{"formula": "diamond-cubic Ge", "sg": "Fd-3m", "case": "substitutional B dopant complexed with a substitutional Bi dopant, at the measured lattice, charge 0, atom: B with 3 Ge at 2.13 Å and 1 Bi at 2.41 Å, part of the defect", "xc": "r²SCAN", "net Bader charge on B in the ground state [e]": -0.31}
{"formula": "Zr", "sg": "P63/mmc", "case": "B migration by the interstitial mechanism, at the highest saddle for diffusion within the (001) plane, B next to 6 Zr", "xc": "r²SCAN", "q_Bader(B) [e]": -2.06, "QTAIM atomic basin volume of B [Å^3]": 16.8}
{"formula": "Ta2C", "sg": "P-3m1", "case": "boron trapped by the carbon vacancy, B next to 6 Ta", "xc": "r²SCAN", "q_Bader(B) [e]": -1.69, "QTAIM atomic basin volume of B [Å^3]": 11.2}
{"formula": "TiN(111), with a full layer of NH in the places of the next N", "case": "B atom (bonded to 3 F, and to N of the surface) of intact adsorbed BF3, coverage 1.08 per nm²", "xc": "r2SCAN on r2SCAN+rVV10 geometries", "remark": "an idealized termination", "net Bader charge of the boron atom in the ground state [e]": 2.42, "q_Bader(B) with the core hole (hole charge included) [e]": 2.02, "extra electrons in the adsorbate's Bader volumes with the core hole relative to the ground state (overestimate of charge transfer)": 0.78}
{"formula": "B1 MgO", "case": "B substitutional on Mg complexed with a F substitutional on O, charge 0, atom: B with 2 O at 1.46 to 1.47 Å and 3 Mg at 2.30 to 2.35 Å, part of the defect", "xc": "r²SCAN", "net Bader charge on B in the ground state [e]": 0.91}
{"formula": "BN", "sg": "F-43m", "case": "C on N's site next to Mg on B's site, charge 0", "xc": "r²SCAN", "mean Bader charge per atom for 3 B atoms lying 1.9 Å from the defect center [e]": 2.11, "mean Bader charge per atom for 3 N atoms lying 2.4 Å from the defect center [e]": -2.21, "mean Bader charge per atom for 5 B atoms lying 2.8 Å from the defect center [e]": 2.20, "mean Bader charge per atom for 3 N atoms lying 3.0 Å from the defect center [e]": -2.07, "mean Bader charge per atom for 2 B atoms lying 3.5 Å from the defect center [e]": 2.20}
{"formula": "amorphous TiSi with one Ti atom replaced by B", "case": "mean over sites", "xc": "r²SCAN", "remark": "a learned potential made the glass", "QTAIM charge of B [e]": -1.52, "atoms-in-molecules (AIM) volume of B [Å^3]": 14.3, "magnetic moment on B [μB]": 0, "NN distance around B [Å]": 2.08}